Simulation summary

TaMo$_5$ (C2/m) by DFT (PBEsol) -> DOS near E$_F$ (about ±0.2 eV) 0.505 states/eV per atom, Hill-averaged shear modulus G$_H$ 120.5 GPa, polycrystalline Young's modulus (Hill) 314.5 GPa, Drude ħω_p (rms average over x, y and z) 7.669 eV, mean ρ$_0$ × λ over crystal directions 7.193 10⁻¹⁶ Ω m², Poisson's ratio (Voigt–Reuss–Hill average) 0.305
Hf$_3$Te$_2$ (I4/mmm) by rev-vdW-DF2 -> DOS near E$_F$ (about ±0.2 eV) 0.497 states/eV per atom
TiAg$_2$Al (Fm$\bar{3}$m) by WC -> DOS near E$_F$ (about ±0.2 eV) 0.564 states/eV per atom, avg. Fermi velocity v$_F$ 3.993 10⁵ m/s
MgAgZn$_2$ (P4/mmm), at the lattice parameters of MgPdZn$_2$ by HISS -> DOS near E$_F$ (about ±0.2 eV) 0.239 states/eV per atom, avg. Fermi velocity v$_F$ 13.23 10⁵ m/s
Cr$_6$PdPtN$_2$ (Fm$\bar{3}$m), applied [001]–[110] shear of +6.75% by r2SCAN+rVV10 -> DOS near E$_F$ (about ±0.2 eV) 0.723 states/eV per atom, DOS spin polarization near E$_F$ 32.84 %, maximum atom-resolved spin moment 1.564 μB
Ti$_3$N (Cmmm), at the lattice parameters of Ti$_3$O by WC -> DOS near E$_F$ (about ±0.2 eV) 0.654 states/eV per atom, avg. Fermi velocity v$_F$ 2.775 10⁵ m/s
Nb$_2$GaC MAX phase, -1.2% isotropic strain within the (11$\bar{2}$0) plane by r2SCAN+D3(BJ)-ATM -> DOS near E$_F$ (about ±0.2 eV) 0.417 states/eV per atom, total energy per atom referenced to zero strain 4.633 meV/atom, mean in-plane stress σ$_∥$ (positive = tensile) -4.482 GPa
TaAu (Cmme), at 5 GPa by WC -> DOS near E$_F$ (about ±0.2 eV) 0.682 states/eV per atom, avg. Fermi velocity v$_F$ 4.939 10⁵ m/s
NaS$_3$ (Imm2) by r2SCAN meta-GGA -> DOS near E$_F$ (about ±0.2 eV) 0.158 states/eV per atom, avg. Fermi velocity v$_F$ 5.570 10⁵ m/s
L12 TiPt$_3$, at 12 GPa by HSE06 hybrid DFT -> DOS near E$_F$ (about ±0.2 eV) 0.207 states/eV per atom, avg. Fermi velocity v$_F$ 3.817 10⁵ m/s
YAlGe (P-62m) by DFT (PBEsol) -> DOS near E$_F$ (about ±0.2 eV) 0.339 states/eV per atom
B2 TiRu (Pm$\bar{3}$m), applied [001]–[110] shear of +2.25% by vdW-DF2 -> DOS near E$_F$ (about ±0.2 eV) 0.300 states/eV per atom, avg. Fermi velocity v$_F$ 6.430 10⁵ m/s, total energy per atom referenced to zero strain 1.715 meV/atom, shear stress 1.591 GPa
Ca2Zn2GeSn (P-6m2) by optB88-vdW -> DOS near E$_F$ (about ±0.2 eV) 0.169 states/eV per atom
AlZn (Cm), on the lattice of AlCu by DFT (PBEsol) -> DOS near E$_F$ (about ±0.2 eV) 0.331 states/eV per atom, Drude ħω_p (rms average over x, y and z) 11.13 eV, mean ρ$_0$ × λ over crystal directions 5.478 10⁻¹⁶ Ω m²
Ti2WNbC4 (R3m) by r2SCAN meta-GGA -> DOS near E$_F$ (about ±0.2 eV) 0.338 states/eV per atom
CaCu4P2 (R-3m), -0.5% biaxial strain in the (0001) plane by DFT-LDA -> DOS near E$_F$ (about ±0.2 eV) 0.208 states/eV per atom